compound & symmetry & case & theory & result \\
\hline
Zr2Sb & I4/mmm & (100) face, 8.2 Å slab & r2SCAN+SOC & density of states N(E) averaged over approximately E_F ± 0.2 eV 1.049 states/eV per atom \\
Zr5Se4 & I4/m & - & DFT-PBEsol & density of states N(E) averaged over approximately E_F ± 0.2 eV 0.644 states/eV per atom; Hill-averaged shear modulus G_H 39.68 GPa; VRH Young's modulus 102.9 GPa; elastic constant C11 120.1 GPa; elastic constant C12 62.38 GPa; elastic constant C13 60.37 GPa \\
AlAu2Ca2 & C2/c & - & DFT-PBEsol & density of states N(E) averaged over approximately E_F ± 0.2 eV 0.582 states/eV per atom \\
Al3NiY3Ge2 & P-62m & (10-10) face, 6.0 Å slab & vdW-DF & density of states N(E) averaged over approximately E_F ± 0.2 eV 0.384 states/eV per atom \\
Ni2La3Ge2 & Immm & (100) face, 4.3 Å slab & DFT-HSE06 & density of states N(E) averaged over approximately E_F ± 0.2 eV 0.795 states/eV per atom \\
Ni2CoTi2Si4 & P3m1 & (11-20) face, 7.7 Å slab & DFT-r2SCAN & density of states N(E) averaged over approximately E_F ± 0.2 eV 0.551 states/eV per atom \\
TaSeTe & P3m1 & sheet, 4 layers & r2SCAN+D3(BJ) & density of states N(E) averaged over approximately E_F ± 0.2 eV 0.621 states/eV per atom \\
MgHfAs2 & R-3m & (11-20) surface, 9.5 Å film & DFT-r2SCAN & density of states N(E) averaged over approximately E_F ± 0.2 eV 0.203 states/eV per atom \\